Crystal & Space group & Case & Method & Remark & Result \\
\hline
zinc-blende SiGe & F-43m & Zn on Si's site, an ordered alloy, charge 0, spin 1, about C3v symmetry, nucleus: Si with 4 Ge at 2.37 to 2.41 Å, 2.37 Å from the atom with the most spin, mean of 3 alike & DFT-HSE06 & probably depends on the cell's size; the isotropic part lacks core polarization & smallest-magnitude principal value of the ²⁹Si hyperfine tensor 1.83 MHz; middle principal silicon-29 HFC value by magnitude 3.37 MHz; ²⁹Si HF tensor principal value Aii (largest in magnitude) 4.46 MHz \\
RuAl & Pm-3m & Re migration by the vacancy mechanism, starting from Re on Ru's site and a vacancy of Ru, whose lowest pair has Re moved to Al's site & DFT-r2SCAN & - & Bader charge on Re in the most stable configuration -0.19 e; Re magnetic moment in the lowest-energy configuration 0 μ_B; defect relaxation volume in the ground state 2.2 Å^3; d_min(Re-Ru) in the lowest-energy configuration 2.47 Å; d_min(Re-Al) in the lowest-energy configuration 2.70 Å \\